First-principles data

ordered Hf0.5Zr0.5O2 (space group P2_1, monoclinic)
functional: r²SCAN
mean phonon frequency ⟨ω⟩ for Hf atoms: 161 cm-1
mean phonon frequency ⟨ω⟩ for Zr atoms: 230 cm-1
mean phonon frequency ⟨ω⟩ for O atoms: 458 cm-1

Bi2FeO7Se2Cl3 (space group P2_1/m, monoclinic)
functional: r2SCAN+U+rVV10
mean phonon frequency ⟨ω⟩ for Bi atoms: 85 cm-1
mean phonon frequency ⟨ω⟩ for Fe atoms: 246 cm-1
mean phonon frequency ⟨ω⟩ for Se atoms: 259 cm-1
mean phonon frequency ⟨ω⟩ for Cl atoms: 155 cm-1
mean phonon frequency ⟨ω⟩ for O atoms: 418 cm-1

Pt8Co (space group I4/mmm, tetragonal)
functional: r²SCAN
mean phonon frequency ⟨ω⟩ for Co atoms: 170 cm-1
mean phonon frequency ⟨ω⟩ for Pt atoms: 123 cm-1

Cr3ScMg2S8 (space group R-3m, rhombohedral)
functional: r²SCAN
mean phonon frequency ⟨ω⟩ for Mg atoms: 261 cm-1
mean phonon frequency ⟨ω⟩ for Sc atoms: 214 cm-1
mean phonon frequency ⟨ω⟩ for Cr atoms: 227 cm-1
mean phonon frequency ⟨ω⟩ for S atoms: 259 cm-1

lanthanum dicyanamide (LaC6N9) (space group Cmcm, orthorhombic)
functional: r²SCAN
mean phonon frequency ⟨ω⟩ for La atoms: 124 cm-1
mean phonon frequency ⟨ω⟩ for C atoms: 843 cm-1
mean phonon frequency ⟨ω⟩ for N atoms: 583 cm-1

SrRuF6 (space group P-1)
functional: r²SCAN
mean phonon frequency ⟨ω⟩ for Sr atoms: 103 cm-1
mean phonon frequency ⟨ω⟩ for Ru atoms: 275 cm-1
mean phonon frequency ⟨ω⟩ for F atoms: 307 cm-1

VMg3O4 (space group Cmmm, orthorhombic)
functional: r2SCAN+U
mean phonon frequency ⟨ω⟩ for Mg atoms: 343 cm-1
mean phonon frequency ⟨ω⟩ for V atoms: 281 cm-1
mean phonon frequency ⟨ω⟩ for O atoms: 445 cm-1

monoclinic sodium azide
functional: r²SCAN
mean phonon frequency ⟨ω⟩ for Na atoms: 178 cm-1
mean phonon frequency ⟨ω⟩ for N atoms: 629 cm-1

Ruddlesden-Popper SrLa2Al2O7 (space group I4/mmm)
functional: r²SCAN
mean phonon frequency ⟨ω⟩ for Sr atoms: 144 cm-1
mean phonon frequency ⟨ω⟩ for La atoms: 149 cm-1
mean phonon frequency ⟨ω⟩ for Al atoms: 418 cm-1
mean phonon frequency ⟨ω⟩ for O atoms: 412 cm-1

MoSi2-type PdTi2
functional: r²SCAN
mean phonon frequency ⟨ω⟩ for Ti atoms: 227 cm-1
mean phonon frequency ⟨ω⟩ for Pd atoms: 105 cm-1

InGeIrO6 (space group P-31c, trigonal)
functional: r²SCAN
mean phonon frequency ⟨ω⟩ for In atoms: 155 cm-1
mean phonon frequency ⟨ω⟩ for Ge atoms: 255 cm-1
mean phonon frequency ⟨ω⟩ for Ir atoms: 205 cm-1
mean phonon frequency ⟨ω⟩ for O atoms: 477 cm-1

Y2Al3Si2 (space group C2/m)
functional: r²SCAN
mean phonon frequency ⟨ω⟩ for Y atoms: 162 cm-1
mean phonon frequency ⟨ω⟩ for Al atoms: 224 cm-1
mean phonon frequency ⟨ω⟩ for Si atoms: 285 cm-1